Calculated properties

[PBEsol] Bi3SbSeSTe4, sheet: a = 4.203 Å, lattice constant b = 7.299 Å, thickness t measured between outermost atomic centres = 7.451 Å
[r²SCAN+D3(BJ)] CdBe4SSe4 (Imm2, orthorhombic): calculated largest spacing between adjacent energy levels near the Fermi level = 3.166 eV, calculated occupied-unoccupied gap = 3.166 eV